Simulation summary

Within PW91, a neutral Si-on-Ru antisite in B20 RuSi (32-atom cell, Si-rich) (remark: doubtful: it includes the strain energy of another functional's geometry) is found to have a formation energy of 1.02 eV.

A neutral In interstitial in InGa4AlP6 (space group P1) (24-atom cell, from the pure elements) was studied in PET-OMat-S (machine-learned potential), where its formation energy equals 2.85 eV.

Within r2SCAN, a neutral vacant Nb site (site 3 of 3) in TaNb3N4 (space group Pmm2) (32-atom cell, from the pure elements) is found to have a formation energy of 2.28 eV.

A neutral vacant As site in GaAs (32-atom cell, Ga-rich) was studied in PBE+D3 (remark: doubtful: it includes the strain energy of another functional's geometry), where its formation energy equals 2.58 eV.